Calculated properties

According to PBE, RbCaBr₃ in Pnma has a net magnetic moment μ of 0.0 μB per atom. According to r2SCAN+rVV10, TlTaSe3 in Pnma has a net magnetic moment μ of 0.0 μB per atom. At the r2SCAN level, V4O7(OH) in Pm shows a net magnetic moment μ of 0.4 μB per atom. According to PBE, EuTe₂ in Pnma has a net magnetic moment μ of 0.0 μB per atom. According to r2SCAN, CaLaTiMoO₆ in Pc has a net magnetic moment μ of 0.0 μB per atom. At the r2SCAN+U level, perovskite-type RbNbO₃ in Amm2 shows a net magnetic moment μ of 0.0 μB per atom. According to PBE, TiTa₂B₆ in P6/mmm has a net magnetic moment μ of 0.0 μB per atom. At the HSEsol level, Ca₃InP₃ in Pnma shows a net magnetic moment μ of 0.0 μB per atom.